crystal & system & functional & remark & result \\
\hline
amorphous oxide of Ga and Zn in the atomic ratio 5:1 & H atom (neighbours Ga at 1.71 Å (which has 3 O), Ga at 1.78 Å (4 O); nearest O at 2.44 and 2.48 Å) at an O vacancy holding one H (charge 0; as H on metal; the missing O was bonded to 3 Ga; nearest metals Ga at 1.6 Å, Ga at 1.8 Å, Ga at 2.0 Å, Ga at 3.5 Å and Ga at 3.5 Å) & LAK on r2SCAN geometries & not checked against measurements; a learned potential made the glass; the structure isn't a minimum in HSE06; this form is never the stable one in HSE06 & isotropic ¹H hyperfine coupling 254 MHz; principal ¹H hyperfine value (smallest in size) 247 MHz; principal ¹H hyperfine value (middle in size) 252 MHz; principal ¹H hyperfine value (largest in size) 263 MHz \\
amorphous oxide of Ga and Zn in the atomic ratio 1:2 & H atom (neighbours Zn at 1.68 Å (which has 3 O), Zn at 1.85 Å (4 O); nearest O at 2.51 and 2.54 Å) with the most spin in its sphere at interstitial H (charge 0; as H on metal; nearest metals Zn at 1.7 Å, Zn at 1.9 Å, Ga at 2.9 Å, Zn at 3.6 Å and Ga at 3.7 Å) & LAK on r2SCAN geometries & a learned potential made the glass; the structure isn't a minimum in HSE06; this form is never the stable one in HSE06 & isotropic ¹H hyperfine coupling 633 MHz; principal ¹H hyperfine value (smallest in size) 631 MHz; principal ¹H hyperfine value (middle in size) 633 MHz; principal ¹H hyperfine value (largest in size) 635 MHz \\
amorphous oxide of In and Zn in the atomic ratio 1:2 & H atom (neighbours Zn at 1.66 Å (which has 3 O), Zn at 1.80 Å (4 O); nearest O at 2.38 and 2.61 Å) at interstitial H (charge 0; as H on metal; nearest metals Zn at 1.7 Å, Zn at 1.8 Å, Zn at 2.5 Å, Zn at 3.1 Å and In at 3.3 Å) & LAK on r2SCAN geometries & a learned potential made the glass; the structure isn't a minimum in HSE06; this form is never the stable one in HSE06 & isotropic ¹H hyperfine coupling 295 MHz; principal ¹H hyperfine value (smallest in size) 294 MHz; principal ¹H hyperfine value (middle in size) 295 MHz; principal ¹H hyperfine value (largest in size) 297 MHz \\
amorphous phase of In-Ga-Zn-O with 2:1:1 cation stoichiometry & H atom (neighbours Ga at 1.74 Å (which has 4 O), In at 1.89 Å (4 O); nearest O at 2.45 and 2.48 Å; H at 2.11 Å) at an O vacancy holding two H (charge +1; as two H on metals; the missing O was bonded to 1 In, 1 Ga and 2 Zn; nearest metals In at 1.8 Å, Zn at 2.2 Å, Zn at 2.2 Å, Ga at 2.3 Å and Zn at 3.5 Å) & HSE06 on r2SCAN geometries & a learned potential made the glass; the structure isn't a minimum in HSE06; this form is never the stable one in HSE06 & isotropic ¹H hyperfine coupling 443 MHz; principal ¹H hyperfine value (smallest in size) 439 MHz; principal ¹H hyperfine value (middle in size) 442 MHz; principal ¹H hyperfine value (largest in size) 446 MHz \\
amorphous phase of In-Ga-Zn-O with 1:4:1 cation stoichiometry & H atom (neighbours Zn at 1.77 Å (which has 5 O); nearest O at 2.33 and 2.33 Å; H at 2.25 Å) with the most spin in its sphere at an O vacancy holding two H (charge +1; as two H on metals; the missing O was bonded to 3 Ga and 1 Zn; nearest metals Ga at 1.8 Å, Ga at 2.0 Å, Ga at 2.4 Å, Zn at 2.5 Å and Ga at 3.5 Å) & HSE06 on r2SCAN geometries & a learned potential made the glass; the structure isn't a minimum in HSE06; this form is never the stable one in HSE06 & isotropic ¹H hyperfine coupling 1109 MHz; principal ¹H hyperfine value (smallest in size) 1105 MHz; principal ¹H hyperfine value (middle in size) 1110 MHz; principal ¹H hyperfine value (largest in size) 1111 MHz \\
underdense amorphous InGaZnO$_4$ of density 5.24 g/cm³ & H atom (neighbours Zn at 1.64 Å (which has 3 O), Zn at 1.78 Å (4 O); nearest O at 2.50 and 2.72 Å) at an O vacancy holding one H (charge 0; as H on metal; the missing O was bonded to 1 Ga and 2 Zn; nearest metals Ga at 1.8 Å, Zn at 1.9 Å, Zn at 2.1 Å, Zn at 2.8 Å and Zn at 3.8 Å) & HSE06 on r2SCAN geometries & not checked against measurements; a learned potential made the glass; it may ionize in a larger cell; this form is never the stable one in HSE06 & isotropic ¹H hyperfine coupling 92 MHz; principal ¹H hyperfine value (smallest in size) 85.0 MHz; principal ¹H hyperfine value (middle in size) 87.0 MHz; principal ¹H hyperfine value (largest in size) 104 MHz \\
amorphous phase of In-Ga-Zn-O with 2:3:1 cation stoichiometry & H atom (neighbours Ga at 1.63 Å (which has 3 O), In at 2.07 Å (4 O); nearest O at 2.61 and 2.69 Å) at an O vacancy holding one H (charge 0; as H on metal; the missing O was bonded to 1 In and 2 Ga; nearest metals Ga at 1.9 Å, In at 1.9 Å, Ga at 2.1 Å, Ga at 3.1 Å and Ga at 3.6 Å) & DFT (r2SCAN) & not checked against measurements; a learned potential made the glass; this form is never the stable one in HSE06 & isotropic ¹H hyperfine coupling 96 MHz; principal ¹H hyperfine value (smallest in size) 84.0 MHz; principal ¹H hyperfine value (middle in size) 85.0 MHz; principal ¹H hyperfine value (largest in size) 118 MHz \\
amorphous phase of In-Ga-Zn-O with 2:2:1 cation stoichiometry & H atom (neighbours In at 2.27 Å (which has 4 O), In at 2.35 Å (6 O); nearest O at 2.10 and 2.27 Å) with the most spin in its sphere at interstitial H (charge 0; as H on metal; nearest metals In at 2.3 Å, Ga at 2.3 Å, In at 2.4 Å, Ga at 2.4 Å and Ga at 2.9 Å) & LAK on r2SCAN geometries & a learned potential made the glass; this form is never the stable one in HSE06 & isotropic ¹H hyperfine coupling 1181 MHz; principal ¹H hyperfine value (smallest in size) 1177 MHz; principal ¹H hyperfine value (middle in size) 1181 MHz; principal ¹H hyperfine value (largest in size) 1186 MHz \\
amorphous In-Ga-Zn oxide (In:Ga:Zn = 5:1:6) & H atom (neighbours Zn at 1.75 Å (which has 3 O), Zn at 1.87 Å (4 O), In at 2.24 Å (3 O); nearest O at 2.48 and 2.60 Å) at an O vacancy holding one H (charge 0; as H on metal; the missing O was bonded to 2 In and 2 Zn; nearest metals Zn at 1.9 Å, Zn at 2.1 Å, In at 2.1 Å, In at 2.3 Å and In at 3.7 Å) & LAK on r2SCAN geometries & not checked against measurements; a learned potential made the glass; this form is never the stable one in HSE06 & isotropic ¹H hyperfine coupling 297 MHz; principal ¹H hyperfine value (smallest in size) 293 MHz; principal ¹H hyperfine value (middle in size) 296 MHz; principal ¹H hyperfine value (largest in size) 303 MHz \\
amorphous In-Ga-Zn oxide (In:Ga:Zn = 4:2:3) & H atom (neighbours In at 2.01 Å (which has 5 O), In at 2.18 Å (5 O); nearest O at 1.86 and 2.15 Å) with the most spin in its sphere at interstitial H (charge 0; as H on metal; nearest metals In at 2.0 Å, In at 2.2 Å, Ga at 2.3 Å, In at 2.5 Å and In at 3.3 Å) & LAK on r2SCAN geometries & a learned potential made the glass; this form is never the stable one in HSE06 & isotropic ¹H hyperfine coupling 952 MHz; principal ¹H hyperfine value (smallest in size) 947 MHz; principal ¹H hyperfine value (middle in size) 949 MHz; principal ¹H hyperfine value (largest in size) 958 MHz \\
amorphous phase of In-Ga-Zn-O with 2:1:3 cation stoichiometry & H atom (neighbours Zn at 1.62 Å (which has 3 O), Zn at 1.71 Å (3 O); nearest O at 2.58 and 2.71 Å) at an O vacancy holding one H (charge 0; as H on metal; the missing O was bonded to 2 In and 2 Zn; nearest metals Zn at 1.9 Å, In at 2.0 Å, Zn at 2.0 Å, In at 2.5 Å and In at 3.5 Å) & HSE06 on r2SCAN geometries & not checked against measurements; a learned potential made the glass; it may ionize in a larger cell; this form is never the stable one in HSE06 & isotropic ¹H hyperfine coupling 60.9 MHz; principal ¹H hyperfine value (smallest in size) 59.2 MHz; principal ¹H hyperfine value (middle in size) 59.8 MHz; principal ¹H hyperfine value (largest in size) 63.6 MHz \\
amorphous phase of In-Ga-Zn-O with 3:1:1 cation stoichiometry & H atom (neighbours Zn at 1.72 Å (which has 4 O), In at 1.89 Å (4 O); nearest O at 2.49 and 2.52 Å) at interstitial H (charge 0; as H on metal; nearest metals Zn at 1.7 Å, In at 1.9 Å, In at 3.4 Å, In at 3.5 Å and Zn at 3.6 Å) & LAK on r2SCAN geometries & a learned potential made the glass; the structure isn't a minimum in HSE06; this form is never the stable one in HSE06 & isotropic ¹H hyperfine coupling 360 MHz; principal ¹H hyperfine value (smallest in size) 357 MHz; principal ¹H hyperfine value (middle in size) 359 MHz; principal ¹H hyperfine value (largest in size) 364 MHz \\
amorphous oxide of Ga and Zn in the atomic ratio 1:1 & H atom (neighbours Ga at 1.73 Å (which has 3 O), Zn at 1.84 Å (3 O); nearest O at 2.63 and 2.65 Å) at an O vacancy holding one H (charge 0; as H on metal; the missing O was bonded to 2 Ga and 2 Zn; nearest metals Ga at 1.6 Å, Ga at 1.7 Å, Zn at 2.1 Å, Zn at 2.4 Å and Zn at 2.9 Å) & DFT (r2SCAN) & not checked against measurements; a learned potential made the glass; this form is never the stable one in HSE06 & isotropic ¹H hyperfine coupling 267 MHz; principal ¹H hyperfine value (smallest in size) 264 MHz; principal ¹H hyperfine value (middle in size) 267 MHz; principal ¹H hyperfine value (largest in size) 271 MHz \\
amorphous In-Ga-Zn oxide (In:Ga:Zn = 1:3:2) & H atom (neighbours Zn at 1.60 Å (which has 4 O); nearest O at 2.52 and 2.56 Å) with the most spin in its sphere at interstitial H (charge 0; as H on metal; nearest metals Zn at 1.6 Å, Ga at 2.5 Å, Zn at 2.8 Å, Ga at 3.0 Å and In at 3.2 Å) & HSE06 on r2SCAN geometries & a learned potential made the glass; the structure isn't a minimum in HSE06; this form is never the stable one in HSE06 & isotropic ¹H hyperfine coupling 918 MHz; principal ¹H hyperfine value (smallest in size) 917 MHz; principal ¹H hyperfine value (middle in size) 918 MHz; principal ¹H hyperfine value (largest in size) 920 MHz \\
amorphous oxide of In and Ga in the atomic ratio 1:2 & H that isn't a hydroxyl's at an O vacancy holding one H (charge 0; with one electron trapped on metals) & LAK on r2SCAN geometries & not checked against measurements; a learned potential made the glass; such forms are almost never the stable ones; some sites may ionize in a larger cell & isotropic ¹H hyperfine coupling (mean over 7 sites) 71 MHz; isotropic ¹H hyperfine coupling (lowest of 7 sites) 7 MHz; isotropic ¹H hyperfine coupling (highest of 7 sites) 164 MHz; scatter (1σ) of the isotropic ¹H hyperfine coupling (over 7 sites) 64 MHz \\
amorphous In-Ga-Zn oxide (In:Ga:Zn = 5:1:3) & H atom (neighbours Zn at 1.74 Å (which has 5 O); nearest O at 2.42 and 2.48 Å) with the most spin in its sphere at interstitial H (charge 0; as H on metal; nearest metals Zn at 1.7 Å, In at 2.7 Å, In at 2.9 Å, Zn at 2.9 Å and In at 3.5 Å) & DFT (r2SCAN) & a learned potential made the glass; the structure isn't a minimum in HSE06; this form is never the stable one in HSE06 & isotropic ¹H hyperfine coupling 999 MHz; principal ¹H hyperfine value (smallest in size) 997 MHz; principal ¹H hyperfine value (middle in size) 999 MHz; principal ¹H hyperfine value (largest in size) 1001 MHz \\